Compound & Symmetry & System & Functional & Remark & Result \\
\hline
rutile titanium(IV) oxide & - & point defect Pd$_{Ti}$, N↑ − N↓ equivalent to 2 μB at q = +2 and 1 μB at q = +1 & HSE06 & the same atoms are lower as another defect; depends on the cell's size; the host also self-traps holes; from an extrapolated curve; such barriers missed their lab check, and real ones can be far lower & ΔE$_b$ for hole capture, q = +1 (classical, from potential energy curves along the configuration coordinate) 0.11 eV; nonradiative hole capture barrier in the Marcus approximation, charge state +1 before capture 0.11 eV \\
beta-trisilicon tetranitride & - & (Al$_{Si}$ + V$_{N}$) complex, N site surrounded by 3 Si atoms averaging 1.74 Å away, m$_{tot}$(q = -1) = 1 μB, m$_{tot}$(q = -2) = 0 μB & HISS & the pair isn't bound at some charges; such barriers missed their lab check, and real ones can be far lower & classical electron capture barrier at charge -1 from the configuration coordinate diagram 0.34 eV; Marcus barrier for electron capture in charge state -1 0.34 eV \\
beta-Ga2O3 & C2/m & Na on Ga's site, on the Ga site with 6 O neighbours at a mean 2.00 Å, net spin 1 μB at charge -1 and 0 μB at charge -2 & HISS & such barriers missed their lab check, and real ones can be far lower & classical electron capture barrier at charge -1 from the configuration coordinate diagram 0.58 eV; Marcus barrier for electron capture in charge state -1 0.64 eV \\
wurtzite aluminium nitride & - & point defect N$_{i}$, N↑ − N↓ equivalent to 1 μB at q = -2 and 0 μB at q = -3 & HISS & one charge is never the lowest (negative U); such barriers missed their lab check, and real ones can be far lower & classical electron capture barrier at charge -2 from the configuration coordinate diagram 0.00 eV; Marcus barrier for electron capture in charge state -2 0.01 eV; nonradiative hole capture barrier in the Marcus approximation, charge state -3 before capture 1.18 eV \\
4H-SiC & P63mc & Mg on Si's site next to Mg on Si's site, on the hexagonal site of Si and the quasi-cubic site of Si, net spin 2 μB at charge 0 and 3 μB at charge -1, in a metastable form at charge 0 & DD-r2SCAN & may be a broken-symmetry spin state; the spin is unsure; from an extrapolated curve; such barriers missed their lab check, and real ones can be far lower & ΔE$_b$ for hole capture, q = -1 (classical, from potential energy curves along the configuration coordinate) 0.21 eV \\
monoclinic HfO2 & P21/c & Nb on Hf's site next to Si on Hf's site, net spin 1 μB at charge -2 and 2 μB at charge -3 & r2SCAN & may be a broken-symmetry spin state; the pair isn't bound at some charges; such barriers missed their lab check, and real ones can be far lower & classical electron capture barrier at charge -2 from the configuration coordinate diagram 0.20 eV \\
wurtzite gallium mononitride & - & (Be$_{Ga}$ + Zn$_{Ga}$) complex, N↑ − N↓ equivalent to 0 μB at q = 0 and 1 μB at q = -1 & DD-r2SCAN & one charge is never the lowest (negative U); one vibration describes it poorly; the carrier changes its orbital on the way; from an extrapolated curve; such barriers missed their lab check, and real ones can be far lower & classical electron capture barrier at charge 0 from the configuration coordinate diagram 0.04 eV \\
calcium difluoride & Fm$\bar{3}$m, #225 & point defect La$_{Ca}$, N↑ − N↓ equivalent to 0 μB at q = -1 and 1 μB at q = -2 & HISS & a lower electronic state was found; such barriers missed their lab check, and real ones can be far lower & classical electron capture barrier at charge -1 from the configuration coordinate diagram 0.18 eV; Marcus barrier for electron capture in charge state -1 0.18 eV \\